Relaxed structures from a DFT study of the gas-phase insertion IrCl(CO)3 + SiF2 → Ir(SiClF2)(CO)3

They can include metastable forms and fragments. Learned potentials proposed many of the starting structures.

A free molecule (3 C, 1 Cl, 2 F, 1 Ir, 3 O and 1 Si atoms, singlet), relaxed in ωB97X-D3(BJ):
11
pbc="F F F"
Ir 0.547 0.04 0.425
C -0.668 -0.582 1.794
O -1.408 -0.919 2.584
C 1.404 0.821 -1.123
O 1.869 1.302 -2.038
C 2.128 0.091 1.576
O 3.047 0.117 2.243
F -2.77 -0.08 -0.26
Si -1.357 -0.086 -1.01
F -1.463 1.106 -2.072
Cl -1.33 -1.81 -2.12

The reactants' complex (3 C, 1 Cl, 2 F, 1 Ir, 3 O and 1 Si atoms, singlet), relaxed in ωB97X-D3(BJ):
11
pbc="F F F"
Ir 0.276 -0.317 0.037
C 1.222 0.26 -1.555
O 1.773 0.54 -2.503
C 1.62 0.307 1.317
O 2.335 0.777 2.066
C -0.846 -1.217 1.337
O -1.492 -1.795 2.066
Cl 0.899 -2.556 -0.664
F -2.846 1.062 0.158
Si -1.434 0.926 -0.553
F -1.508 2.013 -1.707
